When the reaction Hf* + 4 F* + 3 Sn(acac)2(g) → Hf vacancy + HfF(acac)3(g) + 3 SnF(acac)(g) at a top Hf atom (originally bonded to 6 F) on HfF₄ (100) surface (1.52 nm² cell) is calculated with HSE06-D3(BJ)//r2SCAN+rVV10 (remark: r2SCAN+rVV10 missed its lab check on which materials etch), the overall reaction energy per atom removed is 2.30 eV.